Calculated properties

rev-vdW-DF2 predicts that vanadium at the Ta position in orthorhombic TaTi2Si6 (space group C222, No. 21) (1/4 substitution) (remark: doubtful: it includes the strain energy of another functional's geometry) has a substitution energy of 0.2 eV.